Simulation summary

Fr₂TiAs₂ (francium titanium arsenide) (space group #72)
functional: r²SCAN+rVV10
3d-projected electron count per Ti site in the occupied bands: 2.7
occupied Ti 3d band centre relative to the VBM: -1.85 eV
4s-projected electron count per As site in the occupied bands: 1.7
occupied As 4s band centre relative to the VBM: -10.09 eV
4p-projected electron count per As site in the occupied bands: 4.2
occupied As 4p band centre relative to the VBM: -1.83 eV

Pd₂PtBi intermetallic (space group #51)
functional: r2SCAN meta-GGA
4d-projected electron count per Pd site in the occupied bands: 9.4
centroid of the occupied Pd 4d PDOS (E_F = 0): -2.56 eV
5d-projected electron count per Pt site in the occupied bands: 9.1
centroid of the occupied Pt 5d PDOS (E_F = 0): -2.92 eV
6s-projected electron count per Bi site in the occupied bands: 1.8
centroid of the occupied Bi 6s PDOS (E_F = 0): -11.00 eV

Ca2PtAu2 (space group C2/m)
functional: r2SCAN meta-GGA
5d-projected electron count per Pt site in the occupied bands: 9.5
centroid of the occupied Pt 5d PDOS (E_F = 0): -2.54 eV
5d-projected electron count per Au site in the occupied bands: 9.8
centroid of the occupied Au 5d PDOS (E_F = 0): -4.53 eV

Sr2Ni4GeSb3 (space group P-4m2)
functional: r2SCAN meta-GGA
3d-projected electron count per Ni site in the occupied bands: 9.0
centroid of the occupied Ni 3d PDOS (E_F = 0): -1.80 eV
4s-projected electron count per Ge site in the occupied bands: 1.6
centroid of the occupied Ge 4s PDOS (E_F = 0): -8.44 eV
4p-projected electron count per Ge site in the occupied bands: 3.1
centroid of the occupied Ge 4p PDOS (E_F = 0): -3.10 eV

Sc₆NbIn₅ intermetallic (space group #65)
functional: r2SCAN meta-GGA
5p-projected electron count per In site in the occupied bands: 2.5
centroid of the occupied In 5p PDOS (E_F = 0): -2.25 eV

La₆P₅Te (space group #12)
functional: r²SCAN+rVV10
5d-projected electron count per La site in the occupied bands: 1.9
4f-projected electron count per La site in the occupied bands: 0.2
centroid of the occupied La 4f PDOS (E_F = 0): -2.01 eV
3p-projected electron count per P site in the occupied bands: 3.9
centroid of the occupied P 3p PDOS (E_F = 0): -2.23 eV
5s-projected electron count per Te site in the occupied bands: 1.5

Sr₃Au₂Sn₇ intermetallic (space group #10)
functional: r2SCAN meta-GGA
5d-projected electron count per Au site in the occupied bands: 9.6
centroid of the occupied Au 5d PDOS (E_F = 0): -5.24 eV
5s-projected electron count per Sn site in the occupied bands: 1.6
centroid of the occupied Sn 5s PDOS (E_F = 0): -7.19 eV
5p-projected electron count per Sn site in the occupied bands: 2.9
centroid of the occupied Sn 5p PDOS (E_F = 0): -2.74 eV

TaCoAs (tantalum cobalt arsenide) (space group #189)
functional: r2SCAN meta-GGA
4p-projected electron count per As site in the occupied bands: 3.6
centroid of the occupied As 4p PDOS (E_F = 0): -5.72 eV

Sc₆RuCu₅ intermetallic (space group #65)
functional: r2SCAN meta-GGA
3d-projected electron count per Sc site in the occupied bands: 1.9
centroid of the occupied Sc 3d PDOS (E_F = 0): -1.96 eV
4d-projected electron count per Ru site in the occupied bands: 7.6
centroid of the occupied Ru 4d PDOS (E_F = 0): -2.13 eV
3d-projected electron count per Cu site in the occupied bands: 9.7
centroid of the occupied Cu 3d PDOS (E_F = 0): -3.36 eV

Mg₅ZnIn₈ intermetallic (space group #82)
functional: r2SCAN meta-GGA
3d-projected electron count per Zn site in the occupied bands: 10
centroid of the occupied Zn 3d PDOS (E_F = 0): -7.68 eV
5s-projected electron count per In site in the occupied bands: 1.4
centroid of the occupied In 5s PDOS (E_F = 0): -5.24 eV
5p-projected electron count per In site in the occupied bands: 2.5
centroid of the occupied In 5p PDOS (E_F = 0): -2.93 eV

AsI₅Rb₂ (space group #107)
functional: r²SCAN+rVV10
4p-projected electron count per Rb site in the occupied bands: 6.0
occupied Rb 4p band centre relative to the VBM: -10.23 eV
4s-projected electron count per As site in the occupied bands: 1.9
occupied As 4s band centre relative to the VBM: -10.08 eV
4p-projected electron count per As site in the occupied bands: 2.7
5p-projected electron count per I site in the occupied bands: 5.4

Co₃Cu₃O₁₂Te₂ (space group #199)
functional: r²SCAN+U
3d-projected electron count per Cu site in the occupied bands: 9.2
occupied Cu 3d band centre relative to the VBM: -3.61 eV
3d-projected electron count per Co site in the occupied bands: 7.2
occupied Co 3d band centre relative to the VBM: -2.67 eV
5s-projected electron count per Te site in the occupied bands: 0.7
occupied Te 5s band centre relative to the VBM: -10.44 eV

LiI·H₂O (space group #51)
functional: r²SCAN+rVV10
2p-projected electron count per O site in the occupied bands: 5.1
occupied O 2p band centre relative to the VBM: -5.81 eV
1s-projected electron count per H site in the occupied bands: 0.4
occupied H 1s band centre relative to the VBM: -8.25 eV
5p-projected electron count per I site in the occupied bands: 5.7
occupied I 5p band centre relative to the VBM: -1.18 eV

AsCaIrO₆ (space group #163)
functional: r2SCAN meta-GGA
2p-projected electron count per O site in the occupied bands: 4.9
occupied O 2p band centre relative to the VBM: -4.15 eV

YScPdPt intermetallic (space group #38)
functional: r2SCAN meta-GGA
5d-projected electron count per Pt site in the occupied bands: 9.0
centroid of the occupied Pt 5d PDOS (E_F = 0): -3.53 eV

CoAl2O4 (space group Fd-3m)
functional: r²SCAN+U
3d-projected electron count per Co site in the occupied bands: 7.2
occupied Co 3d band centre relative to the VBM: -2.28 eV
3p-projected electron count per Al site in the occupied bands: 0.7
occupied Al 3p band centre relative to the VBM: -4.60 eV
2p-projected electron count per O site in the occupied bands: 5.2
occupied O 2p band centre relative to the VBM: -3.62 eV

Sr₂Ag₄GaAl₃ intermetallic (space group #115)
functional: r2SCAN meta-GGA
3p-projected electron count per Al site in the occupied bands: 2.6
centroid of the occupied Al 3p PDOS (E_F = 0): -2.29 eV

YbAgGe (ytterbium silver germanide) (space group #189)
functional: r2SCAN meta-GGA
5d-projected electron count per Yb site in the occupied bands: 2.0
centroid of the occupied Yb 5d PDOS (E_F = 0): -3.16 eV
4f-projected electron count per Yb site in the occupied bands: 13.6
centroid of the occupied Yb 4f PDOS (E_F = 0): -0.72 eV
4d-projected electron count per Ag site in the occupied bands: 9.7
centroid of the occupied Ag 4d PDOS (E_F = 0): -4.93 eV

Na₂O₆RhTe (space group #146)
functional: r2SCAN meta-GGA
4d-projected electron count per Rh site in the occupied bands: 6.9
occupied Rh 4d band centre relative to the VBM: -3.06 eV
5s-projected electron count per Te site in the occupied bands: 0.8
occupied Te 5s band centre relative to the VBM: -10.00 eV
5p-projected electron count per Te site in the occupied bands: 1.3
occupied Te 5p band centre relative to the VBM: -6.02 eV

Ni₆ZnSb (nickel zinc antimonide) (space group #187)
functional: r2SCAN meta-GGA
5p-projected electron count per Sb site in the occupied bands: 3.6
centroid of the occupied Sb 5p PDOS (E_F = 0): -5.49 eV

AgCu₂CoF₈ (silver copper cobalt fluoride) (space group #5)
functional: r²SCAN+U+rVV10
2p-projected electron count per F site in the occupied bands: 5.7
occupied F 2p band centre relative to the VBM: -3.94 eV

CsTlRuF₆ (cesium thallium ruthenium fluoride) (space group #44)
functional: r2SCAN meta-GGA
5p-projected electron count per Cs site in the occupied bands: 6.0
occupied Cs 5p band centre relative to the VBM: -7.21 eV
6s-projected electron count per Tl site in the occupied bands: 1.9
occupied Tl 6s band centre relative to the VBM: -3.62 eV
6p-projected electron count per Tl site in the occupied bands: 0.4
occupied Tl 6p band centre relative to the VBM: -4.54 eV

BaCuGe (barium copper germanide) (space group #198)
functional: r2SCAN meta-GGA
5p-projected electron count per Ba site in the occupied bands: 6.0
centroid of the occupied Ba 5p PDOS (E_F = 0): -13.85 eV
3d-projected electron count per Cu site in the occupied bands: 9.7
centroid of the occupied Cu 3d PDOS (E_F = 0): -3.26 eV
4s-projected electron count per Ge site in the occupied bands: 1.7
centroid of the occupied Ge 4s PDOS (E_F = 0): -8.38 eV

BCs₃S₃ (space group #14)
functional: r²SCAN+rVV10
5p-projected electron count per Cs site in the occupied bands: 6.0
occupied Cs 5p band centre relative to the VBM: -8.30 eV
2p-projected electron count per B site in the occupied bands: 2.3
3p-projected electron count per S site in the occupied bands: 4.9
occupied S 3p band centre relative to the VBM: -1.69 eV